crystal & system & theory & remark & result \\
\hline
t-HfO2 (100) slab in vacuum (P42/nmc, 8 cation layers) & Miller indices refer to a 3.6 × 3.6 × 5.2 Å cell, 1×2 supercell, clean surfaces & r²SCAN+rVV10 & this method missed its lab check; it may have no barrier to the lower form; only metastable & relative change in interlayer spacing from the bulk value for cation layers 1 and 2 (layer 1 at the face with the higher vacuum level) -16.2 %; relative change in interlayer spacing from the bulk value for cation layers 2 and 3 (layer 1 at the face with the higher vacuum level) 10.3 %; relative change in interlayer spacing from the bulk value for cation layers 3 and 4 (layer 1 at the face with the higher vacuum level) -5.2 %; relative change in interlayer spacing from the bulk value for cation layers 4 and 5 (layer 1 at the face with the higher vacuum level) 6.5 %; relative change in interlayer spacing from the bulk value for cation layers 5 and 6 (layer 1 at the face with the higher vacuum level) -8.5 %; relative change in interlayer spacing from the bulk value for cation layers 6 and 7 (layer 1 at the face with the higher vacuum level) 18.6 % \\
a free-standing (010) film of 6 cation layers cut from monoclinic (P21/c) ZrO2 & with 1 × (O replaced by NH) on each face per 27 Å² cell & r²SCAN+rVV10 & not checked against measurements & Δd_1,2/d_bulk (cation layers counted from the surface, average of both surfaces) -8.4 %; Δd_2,3/d_bulk (cation layers counted from the surface, average of both surfaces) 1.7 %; Δd_3,4/d_bulk (cation layers counted from the surface, average of both surfaces) -0.7 % \\
m-Hf0.5Zr0.5O2 (100) slab in vacuum (P21/c, 6 cation layers) & alternating Hf and Zr planes, 2 O per surface per 27 Å² cell replaced by 2 F each & r²SCAN+rVV10 & not checked against measurements & Δd_1,2/d_bulk (cation layers counted from the surface, average of both surfaces) 11.9 %; Δd_2,3/d_bulk (cation layers counted from the surface, average of both surfaces) -1.1 %; Δd_3,4/d_bulk (cation layers counted from the surface, average of both surfaces) 2.5 % \\
a free-standing (100) film of 6 cation layers cut from brookite (Pbca) TiO2 & indexed on a 9.2 × 5.4 × 5.1 Å cell, with 1 × (3 O replaced by 2 N) on each face per 28 Å² cell & r²SCAN+rVV10 & not checked against measurements & Δd_1,2/d_bulk (cation layers counted from the surface, average of both surfaces) -22.8 %; Δd_2,3/d_bulk (cation layers counted from the surface, average of both surfaces) 2.5 %; Δd_3,4/d_bulk (cation layers counted from the surface, average of both surfaces) 1.0 % \\
free-standing rs-MgO(110) (bulk space group Fm-3m, thickness of 10 cation layers) & 2×2 cell, with 2 × (O replaced by 2 F) on each face per 50 Å² cell & r²SCAN+rVV10 & not checked against measurements & Δd_1,2/d_bulk (cation layers counted from the surface, average of both surfaces) 1.1 %; Δd_2,3/d_bulk (cation layers counted from the surface, average of both surfaces) -0.5 %; Δd_3,4/d_bulk (cation layers counted from the surface, average of both surfaces) 0.6 %; Δd_4,5/d_bulk (cation layers counted from the surface, average of both surfaces) -0.3 %; Δd_5,6/d_bulk (cation layers counted from the surface, average of both surfaces) 0.4 % \\
unsupported w-AlN(10-10) film (P6_3mc, 6 cation layers) & 3×2 lateral cell, bare surfaces & r²SCAN+rVV10 & this method missed its lab check & Δd_1,2/d_bulk (cation layers counted from the surface, average of both surfaces) -2.7 %; Δd_2,3/d_bulk (cation layers counted from the surface, average of both surfaces) -0.4 %; Δd_3,4/d_bulk (cation layers counted from the surface, average of both surfaces) -0.2 % \\
unsupported w-ZnO(10-10) film (P6_3mc, 6 cation layers) & double-sided adsorption, 2 HF per side per (2×1) cell of 34 Å² & r²SCAN+rVV10 & not checked against measurements & Δd_1,2/d_bulk (cation layers counted from the surface, average of both surfaces) 1.6 %; Δd_2,3/d_bulk (cation layers counted from the surface, average of both surfaces) 0.3 %; Δd_3,4/d_bulk (cation layers counted from the surface, average of both surfaces) 0.2 % \\